Calculated properties

## WRu₂In (Fm3̄m)
DFT (PBE) results
average volume per atom: 15.8 Å³/atom

## low quartz (SiO₂), +1.2% biaxial strain parallel to (0001)
DFT (PBEsol) results
lowest zone-center optical phonon frequency (negative if imaginary): 113.4 cm^-1
average lattice thermal conductivity at room temperature: 4.019 W/mK
lattice thermal conductivity perpendicular to the c axis at room temperature: 3.341 W/mK
κ_L along the c axis at room temperature: 5.375 W/mK
isotopically pure lattice thermal conductivity κ_pure at room temperature, averaged over x, y and z: 4.027 W/mK
measured: unstrained SiO2 (quartz, P3121): thermal conductivity = 8.8 W/(m K) (283 K), thermal conductivity = 6.7 W/(m K) (single crystal, in the basal plane, 298 K), thermal conductivity = 11.1 W/(m K) (single crystal, along c, 311 K, high vacuum apparatus)